DFT results

Mg5PdSn in P4/mmm / HSE06 hybrid DFT / bulk modulus B0: 54 GPa
CdHg4Zn3Se8 in R3m / Stillinger-Weber (force field) / bulk modulus B0: 58 GPa
ordered Fe3Ga1.5Al0.5V in Immm / MACE-MPA-0 (machine-learned potential) / bulk modulus B0: 181 GPa
MgAuZn2 in I-4m2 / r2SCAN meta-GGA / bulk modulus B0: 92 GPa